When Sn7Ge3Si6 (Pm) is calculated with PBEsol, the near-Fermi-level density of states (DOS, window half-width ≈ 0.4 eV) is 0.169 states/eV per atom.
When Li4Fe3CoO8 (R-3m) (+1% uniaxial deformation along [0001], cell otherwise fixed) is calculated with PBE, the near-Fermi-level density of states (DOS, window half-width ≈ 0.4 eV) is 0.534 states/eV per atom, the near-E_F spin polarization is 1.17 % and the largest atomic spin magnetic moment is 3.732 μ_B.